| formula | case | functional | remark | VBM relative to the vacuum level above [eV] | EC − E_vac,top [eV] |
|---|---|---|---|---|---|
| single-layer α-In2Se3-structured Ga2S2Se with atomic planes S/Ga/S/Ga/Se from the bottom up | relaxed from a polar starting structure with the fourfold-coordinated metal at the bottom and the sixfold-coordinated one on top | DFT-PBEsol | not checked against measurements | -5.992 | -5.040 |
| bilayer of GaSe-type GaInSe2 (Se-In-Ga-Se from the bottom) on ZrSe2 in AbC AccA stacking | anion positions in capital letters, lowest plane first, strained to remove the lattice mismatch | optB86b-vdW | not checked against measurements | -5.547 | -4.965 |
| bilayer of WSiGeN4 (N-Si-N-W-N-Ge-N from the bottom) on MoSi2N4 in AbBcBbA BaAcAaB stacking | anion positions in capital letters, lowest plane first, strained to remove the lattice mismatch | DFT (LDA) | not checked against measurements | -5.807 | -4.472 |
| a bilayer of GaSe-type GaInTe2 (Te-In-Ga-Te from the bottom) on GaSe-type GaInTe2 (Te-Ga-In-Te from the bottom) in AbbA CbbC stacking | sites lettered from the bottom, anions in capitals | rev-vdW-DF2 | not checked against measurements | -5.120 | -4.347 |